Computed values

a free-standing (0001) film of 4 cation layers cut from hexagonal (P-3m1) La2O3, indexed on a 3.9 × 3.9 × 6.1 Å cell, 2×2 cell, with 1 × (3 O replaced by 2 N) on each face per 53 Å² cell; r2SCAN+rVV10 (remark: not checked against measurements); mean N–cation bond distance, N with 6 cation neighbors, film interior 2.69 Å; average Bader charge of μ6-N in the interior of the film -1.75 e